Simulation summary

monoclinic bismuth manganese trioxide (BiMnO₃) in C2/m by r2SCAN+rVV10 → largest spin moment on one atom 2.906 μB; vs observed: BiMnO3 (monoclinic perovskite, C2): ordered moment = 3.2 μB (for Mn, 20 K, neutron powder diffraction)
trigonal Cd₂F₆Mg in P3̄m1 by LDA (VWN) → computed smallest direct gap 3.654 eV
rhombohedral Co₂PtRuSi₈ in R3m by PET-OMat-S (machine-learned potential) → elastic constant C44 50.70 GPa
Ca2ScVO6 in I4/m, -1% biaxial strain in the (001) plane by DFT (PBE) → lattice constant a 5.391 Å, lattice constant c 7.950 Å, density 3.911 g/cm³, mean distance to the nearest neighbour 2.011 Å, shortest distance from O to its first shell of neighbours 1.873 Å, longest distance from O to its first shell of neighbours 2.073 Å
rhombohedral IPbSbSr in R3m, using the SrPbAsI cell parameters by rev-vdW-DF2 → computed smallest direct gap 1.501 eV
orthorhombic CGe₂PbSi₂ in Imm2 by SevenNet-l3i5 (machine-learned potential) → volume 20.5 Å³/atom
TiSi2O6 in C2, -1.5% biaxial strain in the (001) plane by DFT (PBE) → volume 15.0 Å³/atom
tetragonal Hf₂Ni in I4/mcm by DFT (PBEsol) (remark: doubtful) → Drude plasma energy (along c) 2.375 eV
Fe3Co8Pd in P2/m, +2% biaxial strain in the (010) plane by PET-OMat-S (machine-learned potential) → energy relative to the unstrained cell 3.780 meV/atom, mean in-plane stress, positive in tension 2.343 GPa
orthorhombic ordered CsCl₀.₆Br₀.₄ in Cmmm, -1% strain applied along the [010] axis by DFT (PBEsol) → longest distance from Cl to its first shell of neighbours 3.608 Å, mean transverse strain 0.282 %
hexagonal B₄CeNi₆Y in P6/mmm by MACE-MPA-0 (machine-learned potential) → volume 11.4 Å³/atom
NbCd in Pmma, +1% biaxial strain in the (001) plane by optB88-vdW → density of states within about 0.2 eV of the Fermi level 0.850 states/eV per atom, mean Fermi velocity 3.573 10⁵ m/s